| compound | space group | case | functional | remark | ν_res, lowest resonant scattering frequency of phonons, sharp or broad, from phase shifts [THz] |
|---|---|---|---|---|---|
| cubic diamond (C) | - | Gd_C center, defect charge of -1 | HSE06 (partly with r²SCAN force constants) + T-matrix | not checked against measurements; from a small supercell, whose images affect the defect strongly | 3.2 |
| Si-I | - | Ti_Si center, neutral charge state | r²SCAN + T-matrix | not checked against measurements | 2.9 |
| zinc-blende InAs | F-43m | Be on In's site, charge -1 | PBEsol (partly with r²SCAN force constants) + T-matrix | not checked against measurements; the defect's scattering is probably a little low; a charged defect's resonance can depend on the cell's size; the host's gap nearly or wholly closes in this functional | 2.4 |
| baddeleyite (ZrO2) | - | H_O center, threefold-coordinated O site, -1 charge state | PBEsol (partly with r²SCAN force constants) + T-matrix | not checked against measurements; the defect's scattering is probably a little low; a charged defect's resonance can depend on the cell's size; the change in the bonds probably reaches beyond the atoms calculated; the host's anharmonic force constants fit less well than usual; rough, as an atom is too loosely held to be harmonic; sensitive to a small gap between the defect's levels | 3.7 |
| cubic ZnSe | - | Be_Zn center, neutral charge state | r²SCAN + T-matrix | not checked against measurements; a lower structure may have been missed; this charge state may not be the stable one | 3.1 |
| beta-SiC | - | Co_Si center, defect charge of +1 | HSE06 (partly with r²SCAN force constants) + T-matrix | not checked against measurements; the defect's scattering is probably a little low; a charged defect's resonance can depend on the cell's size; from a small supercell, whose images affect the defect strongly | 7.1 |
| α-Ga2O3 | R-3c, No. 167 | Mg_Ga center, defect charge of -1 | HSE06 (partly with r²SCAN force constants) + T-matrix | not checked against measurements; the defect's scattering is probably a little low; a charged defect's resonance can depend on the cell's size | 4.8 |
| cubic GaP | - | Sn_P center, defect charge of -1 | PBEsol (partly with r²SCAN force constants) + T-matrix | not checked against measurements; the defect's scattering is probably a little low; a charged defect's resonance can depend on the cell's size | 2.0 |